At the LDA level, Au4 In1 Pd1(100) surface (C2/m, #12) (slab thickness = 4.3 Å) (remark: doubtful) shows an average DOS within approximately ±0.2 eV of the Fermi level of 0.348 states/eV per atom. According to SOGGA, Co1 Pt1 Zr4(100) surface (I422, #97) (slab thickness = 6.5 Å) has an average DOS within approximately ±0.2 eV of the Fermi level of 1.278 states/eV per atom. According to r2SCAN, In1 P1 Y2(11-20) surface (R-3m, #166) (slab thickness = 7.7 Å) has an average DOS within approximately ±0.2 eV of the Fermi level of 0.598 states/eV per atom. According to LDA, Al8 Ti1 (I4/mmm, #139) has an average DOS within approximately ±0.2 eV of the Fermi level of 0.553 states/eV per atom. According to r2SCAN, Co2 Ir3(10-11) surface (R-3m, #166) (slab thickness = 6.9 Å) has an average DOS within approximately ±0.2 eV of the Fermi level of 1.121 states/eV per atom, a near-EF spin polarization of -27.43 % and a max. atomic spin moment ms of 2.208 Bohr magnetons. At the r2SCAN+SOC level, N3 Sc2 Zr2(001) surface (C2/m, #12) (slab thickness = 16.3 Å) shows an average DOS within approximately ±0.2 eV of the Fermi level of 0.481 states/eV per atom. At the r2SCAN level, the (110) surface of Ir8Pd (I4/mmm) (11.5 Å film) shows an average DOS within approximately ±0.2 eV of the Fermi level of 1.119 states/eV per atom. According to PBEsol, a (110)-oriented film of Ca1 Hg1 (about 10 Å thick, with zinc in place of the outermost mercury) has an average DOS within approximately ±0.2 eV of the Fermi level of 0.796 states/eV per atom. According to r2SCAN, Au5 Cu2(100) surface (C2/c, #15) (slab thickness = 12.6 Å) has an average DOS within approximately ±0.2 eV of the Fermi level of 0.273 states/eV per atom. According to HSE06, Al1 Ru3 Ta4(110) surface (P4/mmm, #123) (slab thickness = 10.6 Å) has an average DOS within approximately ±0.2 eV of the Fermi level of 0.363 states/eV per atom. At the rev-vdW-DF2 level, Ag1 Cu1 Sc1 Y1(110) surface (F-43m, #216) (slab thickness = 9.7 Å) shows an average DOS within approximately ±0.2 eV of the Fermi level of 0.967 states/eV per atom. According to HISS, the (101) surface of B11 TiAg (P4/nmm) (10.8 Å film) (remark: doubtful) has an average DOS within approximately ±0.2 eV of the Fermi level of 0.452 states/eV per atom.